Crystal; Space group; System; Functional; Calculated band gap [eV]; measured
barium lanthanum silver sulfide BaLaAgS3; Cmcm; -1.5% axial strain in the [001] direction; DD-RSH-CAM; 3.21; -
RbScGeCl6; P312; -; HSE06; 4.40; -
β′-molybdic anhydride; -; (001) in-plane biaxial strain of +1%; LDA; 1.12; unstrained MoO3 (α, orthorhombic): band gap 3.0 eV (bulk, approximate value)
ordered Cs1.5Li1.5Bi; R-3m; -; r2SCAN; 1.10; -